Within DFT-r2SCAN, fluorite-type PtAl2 (Fm-3m) (remark: not checked against measurements) is found to have a share of the projected density of states at the Fermi level (Al s orbitals) of 8 %, a share of the projected density of states at the Fermi level (Al p orbitals) of 67 %, a share of the projected density of states at the Fermi level (Al d orbitals) of 1 %, a share of the projected density of states at the Fermi level (Pt s orbitals) of 2 %, a share of the projected density of states at the Fermi level (Pt p orbitals) of 6 % and a share of the projected density of states at the Fermi level (Pt d orbitals) of 17 %.
Within ωB97X-D3(BJ), gaseous NbO(OH)2⁺ (singlet, cation of: dihydroxooxoniobium) is found to have a zero-point energy of 0.817 eV, a lowest harmonic wavenumber of 178 cm-1 and a highest harmonic wavenumber of 3850 cm-1.
An O atom (neighbours Zn at 1.96 Å (which has 4 O), Zn at 1.97 Å (4 O), Zn at 1.98 Å (4 O), Zn at 2.10 Å (4 O); 2.47 Å from the defect) at interstitial H (charge 0; as H on metal; nearest metals Zn at 1.7 Å, In at 2.3 Å, Zn at 2.5 Å, Ga at 2.6 Å and Ga at 3.2 Å) in amorphous In-Ga-Zn oxide (In:Ga:Zn = 1:3:6) was studied in HSE06 on r2SCAN geometries (remark: a learned potential made the glass; the structure isn't a minimum in HSE06; this form is never the stable one in HSE06), where its net s spin on the atom (in its PAW sphere) equals 0.005 electrons and its net p spin on the atom (in its PAW sphere) equals 0.069 electrons.
The point defect O_C in 3C-CSi (3C polytype, charge +1, spin 1/2, about Td symmetry, nucleus: Si with 4 C at 1.87 to 1.89 Å, 3.09 Å from the atom with the most spin, mean of 12 alike) was studied in DD-PBE0 on HSE06 geometries (remark: the cell is far too small for this state; the isotropic part lacks core polarization), where its isotropic ²⁹Si hyperfine coupling a equals -0.61 MHz and its axial ²⁹Si hyperfine coupling b (A∥ = a + 2b) equals -0.68 MHz.